Simulation summary

MnCdCl4, 2D sheet by PW91 → ionization energy 6.76 eV